{"formula": "Sc7Ti", "sg": "P-6m2", "xc": "r2SCAN-L", "remark": "doubtful: it includes the strain energy of another functional's geometry", "formation energy [eV per atom]": 0.04}